Formula & Space group & System & Method & Remark & Result \\
\hline
orthorhombic Ir1 O4 W1 & Cmmm & (010)-oriented surface, 6.7 Å thick & DFT-PBEsol & - & DOS within ~0.2 eV of E_F 0.812 states/eV per atom \\
orthorhombic NiGe & Pnma & (001)-oriented surface, 11.5 Å thick & DFT-PBE & - & DOS within ~0.2 eV of E_F 0.460 states/eV per atom \\
tetragonal Al1 As1 Ge1 Se1 & P4/mmm & (110)-oriented surface, 8.2 Å thick & rVV10 & - & DOS within ~0.2 eV of E_F 0.285 states/eV per atom \\
aurostibite (AuSb2) & - & (001)-oriented surface, 10.2 Å thick & DFT-PBE & - & DOS within ~0.2 eV of E_F 0.391 states/eV per atom \\
cubic Cd1 Li1 & Fd-3m & (110)-oriented surface, 9.2 Å thick & PBE+D3(BJ) & - & DOS within ~0.2 eV of E_F 0.332 states/eV per atom \\
cubic Mo1 Ni1 Si1 & F-43m & (110)-oriented surface, 7.9 Å thick & DFT-PBE & - & DOS within ~0.2 eV of E_F 1.061 states/eV per atom; degree of spin polarisation around E_F 36.37 %; maximum spin magnetic moment on a single atom 0.591 μ_B \\
LiNb2O5 & Pmmn & (010) surface, 18.2 Å film & DFT-PBEsol & - & DOS within ~0.2 eV of E_F 0.159 states/eV per atom \\
orthorhombic Ge1 Sn1 V1 & Fdd2 & (010)-oriented surface, 9.0 Å thick & DFT-PBEsol & - & DOS within ~0.2 eV of E_F 0.947 states/eV per atom; degree of spin polarisation around E_F 15.79 %; maximum spin magnetic moment on a single atom 1.585 μ_B \\
tetragonal As1 Si1 Ta1 & P4/nmm & (100)-oriented surface, 3.5 Å thick & DFT (LDA) & - & DOS within ~0.2 eV of E_F 0.504 states/eV per atom \\
Ti4CN & I-4m2 & (100) surface, 4.2 Å film & DFT (LDA) & - & DOS within ~0.2 eV of E_F 0.803 states/eV per atom \\
B20-type MnGe & - & (001)-oriented surface, 9.4 Å thick & rSCAN & - & DOS within ~0.2 eV of E_F 0.505 states/eV per atom; degree of spin polarisation around E_F -32.17 %; maximum spin magnetic moment on a single atom 3.309 μ_B \\
hcp Fe & P63/mmc & (10-11) surface, 9.3 Å film & DFT-PBE & doubtful & DOS within ~0.2 eV of E_F 1.632 states/eV per atom \\
NbRu2Al & Fm-3m & (110) surface, 4.4 Å film & DFT-r2SCAN & - & DOS within ~0.2 eV of E_F 0.736 states/eV per atom \\
Ru2NiCu & R-3m & (11-20) surface, 5.2 Å film & DFT-PBEsol & - & DOS within ~0.2 eV of E_F 1.643 states/eV per atom \\
γ-TiAl & - & (110)-oriented surface, 8.0 Å thick & DFT (LDA) & - & DOS within ~0.2 eV of E_F 1.100 states/eV per atom \\
trigonal N2 Ta1 Zr1 & P-3m1 & - & DFT-PBEsol & - & DOS within ~0.2 eV of E_F 0.405 states/eV per atom; average Fermi velocity 4.954 10⁵ m/s \\
rhombohedral K1 S2 Ti1 & R-3m & (11-20)-oriented surface, 7.3 Å thick & DFT-PBEsol & - & DOS within ~0.2 eV of E_F 0.501 states/eV per atom; degree of spin polarisation around E_F 31.95 %; maximum spin magnetic moment on a single atom 0.931 μ_B \\
orthorhombic Ge2 Hf1 Pt1 & Pmn21 & (100)-oriented surface, 7.7 Å thick & DFT-PBE & - & DOS within ~0.2 eV of E_F 0.670 states/eV per atom \\
cubic In1 Se4 Ta4 Te4 & F-43m & (001)-oriented surface, 5.6 Å thick & DFT-PBE & - & DOS within ~0.2 eV of E_F 0.682 states/eV per atom \\
WNi4 & I4/m & (110) surface, 12.0 Å film & DFT-PBEsol & - & DOS within ~0.2 eV of E_F 0.987 states/eV per atom \\
AuCu4Al5 & Cm & - & DFT-r2SCAN & - & DOS within ~0.2 eV of E_F 0.208 states/eV per atom \\
Co1 Si1 & - & (110) film, approximately 10 Å thick & WC & - & DOS within ~0.2 eV of E_F 0.630 states/eV per atom; degree of spin polarisation around E_F -0.84 %; maximum spin magnetic moment on a single atom 0.589 μ_B \\
orthorhombic V1 W1 & Cmmm & - & DFT-PBE & - & DOS within ~0.2 eV of E_F 0.863 states/eV per atom; average Fermi velocity 5.050 10⁵ m/s \\
Nb & Im-3m & (110) surface, 6.9 Å film & SCAN & - & DOS within ~0.2 eV of E_F 1.216 states/eV per atom \\